Task: estimate the r2SCAN result for ClF₃Fr (space group I4/mmm, No. 139).
Answer: avg. Bader charge (Fr) 0.96 e, avg. Bader charge (Cl) 0.75 e and avg. Bader charge (F) -0.57 e

Q: What does r2SCAN give for Sc4ZrRh5 (space group P4/mmm)?
A: The avg. Bader charge (Sc) is 1.58 e, the avg. Bader charge (Zr) is 1.61 e and the avg. Bader charge (Rh) is -1.58 e.

Q: What does r2SCAN give for Y2W4Al3C3 (space group C2/c)?
A: The avg. Bader charge (Y) is 1.61 e, the avg. Bader charge (W) is 0.33 e, the avg. Bader charge (Al) is 0.17 e and the avg. Bader charge (C) is -1.68 e.

Task: estimate the r2SCAN result for Y16Ru5In14 (space group P2/m).
Answer: avg. Bader charge (Y) 1.49 e, avg. Bader charge (Ru) -1.88 e and avg. Bader charge (In) -1.03 e

Q: What does r2SCAN give for AgBPt₂ (space group Cmcm, No. 63)?
A: The avg. Bader charge (Pt) is -0.34 e, the avg. Bader charge (Ag) is 0.20 e and the avg. Bader charge (B) is 0.48 e.

Task: estimate the r2SCAN result for MnTa3S6 (space group P6322).
Answer: avg. Bader charge (Mn) 1.28 e, avg. Bader charge (Ta) 1.70 e and avg. Bader charge (S) -1.06 e

Task: estimate the r2SCAN result for Ni₅Pt₆Sn (space group Immm, No. 71).
Answer: avg. Bader charge (Ni) 0.40 e, avg. Bader charge (Pt) -0.52 e and avg. Bader charge (Sn) 1.09 e

Q: What does r2SCAN+rVV10 give for AgS₃Tl (space group Pnma, No. 62)?
A: The avg. Bader charge (Tl) is 0.63 e, the avg. Bader charge (Ag) is 0.34 e and the avg. Bader charge (S) is -0.32 e.

Task: estimate the r2SCAN+rVV10 result for C5H7N3O3 (space group P21/c).
Answer: avg. Bader charge (C) 0.76 e, avg. Bader charge (H) 0.10 e, avg. Bader charge (O) -0.74 e and avg. Bader charge (N) -0.76 e

Task: estimate the r2SCAN result for H₃La₂N (space group C2/m, No. 12).
Answer: avg. Bader charge (La) 1.88 e, avg. Bader charge (N) -1.69 e and avg. Bader charge (H) -0.69 e

Task: estimate the r2SCAN result for Hf₂Ir₂La (space group I4/mmm, No. 139).
Answer: avg. Bader charge (La) 1.48 e, avg. Bader charge (Hf) 1.44 e and avg. Bader charge (Ir) -2.18 e

Task: estimate the r2SCAN result for CeGe₂Ni₂ (space group I4/mmm, No. 139).
Answer: avg. Bader charge (Ce) 1.54 e, avg. Bader charge (Ni) -0.33 e and avg. Bader charge (Ge) -0.44 e

Q: What does r2SCAN give for Au₄InZr (space group Cmmm, No. 65)?
A: The avg. Bader charge (Zr) is 1.83 e, the avg. Bader charge (Au) is -0.67 e and the avg. Bader charge (In) is 0.87 e.

Task: estimate the r2SCAN result for Al₃C₃Cr₄Mn₂ (space group C2/c, No. 15).
Answer: avg. Bader charge (Cr) 0.69 e, avg. Bader charge (Mn) 0.37 e, avg. Bader charge (Al) 0.31 e and avg. Bader charge (C) -1.48 e

Task: estimate the r2SCAN result for Fe₄MnTi₃ (space group P4/mmm, No. 123).
Answer: avg. Bader charge (Ti) 1.19 e, avg. Bader charge (Mn) 0.15 e and avg. Bader charge (Fe) -0.93 e

Q: What does r2SCAN+rVV10 give for Rb3Hg2Cl7 (space group I4/mmm)?
A: The avg. Bader charge (Rb) is 0.89 e, the avg. Bader charge (Hg) is 0.95 e and the avg. Bader charge (Cl) is -0.65 e.

Task: estimate the r2SCAN result for L12 Ni₃Pd.
Answer: avg. Bader charge (Ni) 0.13 e and avg. Bader charge (Pd) -0.40 e

Task: estimate the r2SCAN result for Ni₄Ti₂Zn₃ (space group C2/m, No. 12).
Answer: avg. Bader charge (Ti) 1.38 e, avg. Bader charge (Ni) -0.63 e and avg. Bader charge (Zn) -0.08 e

Q: What does r2SCAN give for Li5AgS3 (space group C2/c)?
A: The avg. Bader charge (Li) is 0.88 e, the avg. Bader charge (Ag) is 0.24 e and the avg. Bader charge (S) is -1.55 e.

Task: estimate the r2SCAN+rVV10 result for C₃H₁₁Br₃InNSi (space group P2₁/c, No. 14).
Answer: avg. Bader charge (N) -1.53 e, avg. Bader charge (H) 0.11 e, avg. Bader charge (In) 1.51 e, avg. Bader charge (Si) 2.98 e, avg. Bader charge (C) -0.84 e and avg. Bader charge (Br) -0.55 e

Q: What does r2SCAN+rVV10 give for C₁₀H₈Cl₄N₂Zn (space group P1̄, No. 2)?
A: The avg. Bader charge (N) is -1.36 e, the avg. Bader charge (H) is 0.12 e, the avg. Bader charge (Zn) is 1.19 e, the avg. Bader charge (C) is 0.24 e and the avg. Bader charge (Cl) is -0.45 e.

Task: estimate the r2SCAN result for GdCuOTe (space group P4/nmm).
Answer: avg. Bader charge (Gd) 2.04 e, avg. Bader charge (Cu) 0.24 e, avg. Bader charge (O) -1.37 e and avg. Bader charge (Te) -0.90 e

Q: What does r2SCAN give for Ca₂Ir₃Mg (space group P6₃/mmc, No. 194)?
A: The avg. Bader charge (Ca) is 1.34 e, the avg. Bader charge (Mg) is 1.54 e and the avg. Bader charge (Ir) is -1.40 e.

Task: estimate the r2SCAN result for AlGa₄Mg₃ (space group Pmma, No. 51).
Answer: avg. Bader charge (Mg) 1.53 e, avg. Bader charge (Ga) -1.22 e and avg. Bader charge (Al) 0.27 e